Computed values

HSEsol gives the (100) face of Ge2 Nb1 Ti2 [P4/mbm, #127] (6.8 Å thick film) an E_vac − E_F of 4.12 eV. SevenNet-l3i5 (machine-learned potential) gives Ge2 Pd3 Si1 Ti3 [P-62m, #189] a Voigt–Reuss–Hill shear modulus of 51.11 GPa, an E_VRH of 137.4 GPa, a C11 of 204.0 GPa, a C12 of 100.3 GPa, a C13 of 127.6 GPa and a C33 of 205.3 GPa. MS-B86bl predicts that the (11-20) face of In1 Mg2 N1 [P6_3/mmc, #194] (8.0 Å thick film) (remark: doubtful) has a N(E) within ~0.2 eV of E_F of 0.269 states/eV per atom. PET-OMat-S (machine-learned potential) gives ScRu4Sn3 [I4/mmm] a heat of formation of -0.32 eV per atom.